Simulation summary

NpCu4Al8 (space group I4/mmm)
functional: LDA
density of states within about 0.4 eV of the Fermi energy: 0.705 states/eV per atom
spin polarisation in the vicinity of the Fermi level: 58.86 %
maximum spin magnetic moment on a single atom: 3.593 μ_B

WCrB8 (space group Pmn21), at 4 GPa
functional: r2SCAN
density of states within about 0.4 eV of the Fermi energy: 0.106 states/eV per atom

PdGaAu2Zr8 (space group P422), on the lattice of Zr8Cu2GaPd
functional: r2SCAN
density of states within about 0.4 eV of the Fermi energy: 1.072 states/eV per atom

WMo2V8Hf (space group P3m1)
functional: LDA
density of states within about 0.4 eV of the Fermi energy: 0.838 states/eV per atom

IrMoTaMn (space group P4/nmm)
functional: r2SCAN
remark: doubtful
density of states within about 0.4 eV of the Fermi energy: 0.684 states/eV per atom
spin polarisation in the vicinity of the Fermi level: 70.52 %
maximum spin magnetic moment on a single atom: 3.560 μ_B
μ_orb of the most magnetic element: 0.056 μ_B
energy relative to the ordered F-43m structure: 26.46 meV per atom

Ni2WSi3 (space group Pmc21), +1.5% biaxial strain in the (100) plane
functional: PBEsol
density of states within about 0.4 eV of the Fermi energy: 0.271 states/eV per atom
strain energy per atom: 4.733 meV per atom
mean in-plane stress (negative in compression): 3.828 GPa

ReTa4Se10 (space group Cm)
functional: BEEF-vdW
density of states within about 0.4 eV of the Fermi energy: 0.452 states/eV per atom

BaAgNiAl5 (space group C2/m), +1.5% uniaxial strain along [010]
functional: r2SCAN
density of states within about 0.4 eV of the Fermi energy: 0.299 states/eV per atom
strain energy per atom: 1.431 meV per atom
uniaxial stress (tension positive): 1.591 GPa

Zr2TiHfO2 (space group P1), at 3 GPa
functional: mBEEF
density of states within about 0.4 eV of the Fermi energy: 0.317 states/eV per atom

In3Sb2Te (space group P63/mmc)
functional: PBEsol
density of states within about 0.4 eV of the Fermi energy: 0.455 states/eV per atom

TiVS2 (space group P-31m)
functional: PBEsol
density of states within about 0.4 eV of the Fermi energy: 0.694 states/eV per atom

Zn7CaO12 (space group Im-3), +1% biaxial strain in the (001) plane
functional: vdW-DF2
density of states within about 0.4 eV of the Fermi energy: 0.837 states/eV per atom

Hf2Ti2Cr3N7 (space group R3m), at 12 GPa
functional: r2SCAN
density of states within about 0.4 eV of the Fermi energy: 0.259 states/eV per atom
spin polarisation in the vicinity of the Fermi level: -37.56 %
maximum spin magnetic moment on a single atom: 2.385 μ_B

Ni7Co2Mn3 (space group Pmmm)
functional: PBEsol
density of states within about 0.4 eV of the Fermi energy: 1.309 states/eV per atom
spin polarisation in the vicinity of the Fermi level: 18.58 %
maximum spin magnetic moment on a single atom: 2.819 μ_B

Mo3Al2C (space group P4132), +0.8% uniaxial strain along [111]
functional: PBEsol
density of states within about 0.4 eV of the Fermi energy: 0.666 states/eV per atom
strain energy per atom: 0.733 meV per atom
uniaxial stress (tension positive): 2.470 GPa

MnPtCu2 (space group I4/mmm), spins 120° spiral
functional: PBEsol
density of states within about 0.4 eV of the Fermi energy: 0.494 states/eV per atom
maximum spin magnetic moment on a single atom: 3.611 μ_B
energy difference ΔE with respect to the FM-initialised solution: 93.49 meV per Mn atom

GdLa6Se8 (space group Fm-3m)
functional: PBEsol+U+SOC
remark: doubtful
density of states within about 0.4 eV of the Fermi energy: 0.487 states/eV per atom

SnNb3S5Se3 (space group P3m1)
functional: rev-vdW-DF2
density of states within about 0.4 eV of the Fermi energy: 0.512 states/eV per atom

TaZr7Si8 (space group Cm)
functional: PBEsol
density of states within about 0.4 eV of the Fermi energy: 0.341 states/eV per atom

Y6N5F (space group C2/m), -1% biaxial strain in the (001) plane
functional: optB88-vdW
density of states within about 0.4 eV of the Fermi energy: 0.206 states/eV per atom

Ti2FeS4 (space group F-43m), +3% biaxial strain in the (111) plane
functional: PBEsol
density of states within about 0.4 eV of the Fermi energy: 0.924 states/eV per atom
maximum spin magnetic moment on a single atom: 2.564 μ_B
strain energy per atom: 13.80 meV per atom
mean in-plane stress (negative in compression): 4.424 GPa

Pt5Y (space group Cm), on the lattice of PuPt5
functional: PBEsol
density of states within about 0.4 eV of the Fermi energy: 0.859 states/eV per atom

VUC2 (space group Pnma), +2.25% uniaxial strain along [001], other dimensions held
functional: PBEsol
density of states within about 0.4 eV of the Fermi energy: 0.968 states/eV per atom
strain energy per atom: 8.482 meV per atom
uniaxial stress (tension positive): 10.17 GPa

HgV3N2 (space group P63/mmc)
functional: PBEsol
density of states within about 0.4 eV of the Fermi energy: 0.710 states/eV per atom

MoSrO3 (space group Imma), +1.6% biaxial strain in the (001) plane
functional: PBEsol
density of states within about 0.4 eV of the Fermi energy: 0.375 states/eV per atom
strain energy per atom: 5.835 meV per atom
mean in-plane stress (negative in compression): 4.694 GPa

C8H6N2O2Te4 (space group P-1), -1% biaxial strain in the (010) plane
functional: r2SCAN
density of states within about 0.4 eV of the Fermi energy: 0.086 states/eV per atom

MnCoFe (space group Pnma)
functional: r2SCAN
density of states within about 0.4 eV of the Fermi energy: 1.162 states/eV per atom
GH: 183.4 GPa
Hill-averaged Young's modulus: 460.4 GPa
VRH Poisson's ratio: 0.255
speed of sound (longitudinal, polycrystalline): 7.709 km s⁻¹
S-wave velocity of the polycrystalline material: 4.420 km s⁻¹

Au2Ni6La4SiGe7 (space group I-42m), +1% biaxial strain in the (001) plane
functional: r2SCAN
density of states within about 0.4 eV of the Fermi energy: 0.533 states/eV per atom
strain energy per atom: 1.776 meV per atom
mean in-plane stress (negative in compression): 1.583 GPa

CuRu9Fe2 (space group P4/mmm)
functional: PBEsol
density of states within about 0.4 eV of the Fermi energy: 1.153 states/eV per atom
spin polarisation in the vicinity of the Fermi level: -4.25 %
maximum spin magnetic moment on a single atom: 1.181 μ_B

BiIn4As2 (space group P1), on the lattice of Sn4BiAs2
functional: PBEsol
density of states within about 0.4 eV of the Fermi energy: 0.385 states/eV per atom

Al4Ir2Fe (space group I4/mmm)
functional: BLYP
density of states within about 0.4 eV of the Fermi energy: 0.346 states/eV per atom

PdCoFe10 (space group C2/m), +1% uniaxial strain along [010]
functional: HSE06
density of states within about 0.4 eV of the Fermi energy: 0.356 states/eV per atom
spin polarisation in the vicinity of the Fermi level: -41.16 %
maximum spin magnetic moment on a single atom: 3.195 μ_B